First-principles data

HSE06 predicts that an O atom (bonded to 3 Al at 1.74 to 1.84 Å; 2.8 Å from the defect's centre; 5.1 Å into the amorphous Al2O3 from the interface at the Ga face (0001) of Al0.25Ga0.75N) at an O vacancy (charge 0; 3.2 Å into the amorphous Al2O3 from the interface at the N face (000-1) of Al0.25Ga0.75N) in a stack of Al₂O₃/Al₀.₂₅Ga₀.₇₅N(0001) interface (remark: one small model of the interface; the glass has partly ordered) has a net charge on O from ground-state IAO population analysis of -0.90 e.
ωB97X-D3(BJ) gives gaseous YHEt2 (name: diethylhydridoyttrium) a zero-point energy of 3.532 eV.
a mean-field microkinetic model on RPBE//rev-vdW-DF2 (worse than guessing on published processes) gives thermal ALD of NiSi on Ni/Si-terminated NiSi(111) from Ni(tmeda)Cl2, then SiH3N(CH3)2 (doses: 10 Pa for 2 s then 100 Pa for 10 s, with 5 s purges, tmeda: tetramethylethylenediamine) (remark: this model missed its lab check; growth from the precursor alone may be false; the model has no sink for the precursor's carbon, so any that stays limits growth; some by-products' volatility is assumed; the precursor may be bound too weakly, as this method favours another spin; a dose's limit may be the assumed depth at some temperatures) a lower limit of the ALD temperature window (scanned from 50 to 400 °C) of 400 °C.
RPBE//r2SCAN+rVV10 gives the reaction benzotriazole → C6H4N3* + H* (by C-H scission) on clean molybdenum (110) surface (1.12 nm² cell) (remark: r2SCAN+rVV10 missed its lab check on barriers) an activation barrier from the adsorbed state of 0.77 eV and a saddle-point energy relative to the isolated reactants of -0.62 eV.
harmonic transition-state theory on RPBE//rev-vdW-DF2 gives MoOCl₄(ads) → MoOCl₃(ads) + Cl(ads) on tetragonal MoSi₂(112) (Si termination, Si precoverage 16.9 nm⁻²) (1.24 nm² cell) (remark: the layer has a lower arrangement that the search missed; the saddle has no imaginary mode on a rigid slab; the surface itself rearranges; counts from the reactant's rearranged layer; the saddle is mainly another motion than the bond's breaking; may be too fast, as any rise to the separated fragments isn't counted) a base-10 logarithm of the reactive sticking coefficient at 300 °C of 0.0.
PBEsol predicts that Rh₅Ga₂As (Pbam) (r2SCAN structure, axes c < a < b) has an average Fermi velocity of 2.41 ×10⁵ m/s.
PBEsol predicts that Lu₃Ir₂Ge₃ (Cmcm) (r2SCAN structure, axes a < b < c) has a ballistic conductance per unit area across the (001) plane of 0.263 ×10¹⁵ S/m², a ballistic conductance per unit area across the (100) plane of 0.380 ×10¹⁵ S/m², a ballistic conductance per unit area across the (010) plane of 0.260 ×10¹⁵ S/m², a ballistic conductance per unit area across the (110) plane of 0.370 ×10¹⁵ S/m², a ballistic conductance per unit area across the (101) plane of 0.376 ×10¹⁵ S/m² and a ballistic conductance per unit area across the (011) plane of 0.257 ×10¹⁵ S/m².
r2SCAN gives an O atom (bonded to 1 In, 1 Ga and 2 Zn; 3.23 Å from the defect) at an O vacancy (charge 0; the missing O was bonded to 1 In and 2 Zn; nearest metals Zn at 1.9 Å, In at 1.9 Å, Zn at 2.3 Å, Ga at 2.8 Å and Ga at 3.0 Å) in amorphous form of InGaZnO₄ (remark: such values missed their lab check; a learned potential made the glass) a ¹⁷O C_Q of 3.80 MHz and an EFG asymmetry parameter η of 0.33.
r2SCAN-D4//ωB97X-D3(BJ) predicts that the gas-phase dissociative electron attachment e⁻ + TaHF3 → TaHF2⁻ + F (remark: not checked against measurements) has a thermochemical threshold Eth(0 K) of 5.36 eV.
PBEsol + transition-state theory with r2SCAN vibrations gives PdSi (palladium monosilicide) (Pnma) (stoichiometric crystal) (remark: the same calculation in r2SCAN missed its lab check on diffusion in compounds; a lower path may exist) a diffusion activation energy Q of Si along [100] for net transport, not tracer diffusion, at 300 °C of 2.20 eV, a log₁₀ of the a-axis Si diffusivity for net mass transport (not the tracer diffusivity) in cm²/s at 100 °C of -31.1, a log₁₀ of the a-axis Si diffusivity for net mass transport (not the tracer diffusivity) in cm²/s at 300 °C of -20.7 and a log₁₀ of the a-axis Si diffusivity for net mass transport (not the tracer diffusivity) in cm²/s at 400 °C of -17.8.
r2SCAN+rVV10//rev-vdW-DF2 gives the dissociation of adsorbed C2 into 2 C adatoms on Ir(211) (remark: the same calculation in rev-vdW-DF2 missed its lab check) a barrier height from the adsorbed reactant to the transition state of 1.49 eV.
optB88-vdW//rev-vdW-DF2 gives the adsorbed-state dissociation Rh(CH₃C(O)CC(CH₃)O)* → Rh* + CH₃C(O)CC(CH₃)O* on RhAl(110) terminated by both Al and Rh (remark: this method puts whole depositions too far uphill) a ΔEr (each adsorbed species calculated separately) of 0.04 eV.
r2SCAN+rVV10 predicts that tetragonal (P42/nmc) Hf₀.₅Zr₀.₅O₂:Sr with Sr at a cation-site fraction of 6.25% and compensating V_O at an O-site fraction of 3.12% (clamped to the polar phase's (111) plane at 0% biaxial strain, in its own lowest orientation, one quasi-random Hf15Zr15Sr2O62 cell) (remark: the tetragonal cell is distorted, and is tetragonal only on average) has an average Bader charge of Sr of 1.60 e, an average Bader charge of Hf of 2.73 e, an average Bader charge of Zr of 2.69 e and an average Bader charge of O of -1.36 e.
PW6B95-D3(BJ)//ωB97X-D3(BJ) gives the reactant complex (RC) of the oxidative addition Co(CH₂CHCH₂)(CO)₂(g) + Si₂H₆(g) → Co(CH₂CHCH₂)(SiH₃)₂(CO)₂(g) (singlet) (remark: not checked against measurements) a H − H(separated reactants) at 298 K of -24.1 kJ/mol.
r2SCAN+rVV10 predicts that a surface Ru atom (bonded to 2 H and 9 Ru, and to C of the adsorbate; 0.1 Å above the adsorbate-free surface's top heavy atom) beside reacted C2H2 (turned into C2H3 (with H from the slab, on Ru)) on Ru(0001) fully covered with fcc-site H (coverage 0.99 per nm²) (remark: other products may be lower) has a length of the shortest ruthenium–hydrogen bond of 1.82 Å, a Ru-H bond length (max) of 1.83 Å, a shortest Ru–Ru bond length of 2.66 Å, a max. Ru-Ru bond distance of 2.75 Å and an interatomic distance of the Ru-C bond (substrate to adsorbate) of 2.01 Å.
LAK on r2SCAN geometries predicts that an O atom (bonded to 1 In and 2 Ga; 3.62 Å from the defect) at an O vacancy holding one H (charge +1; as H on metal; the missing O was bonded to 2 In, 1 Ga and 1 Zn; nearest metals In at 2.1 Å, In at 2.2 Å, Ga at 2.2 Å, Zn at 2.6 Å and Zn at 3.6 Å) in amorphous In-Ga-Zn oxide (In:Ga:Zn = 1:3:2) (remark: such values missed their lab check; a learned potential made the glass) has a ¹⁷O C_Q of 4.37 MHz.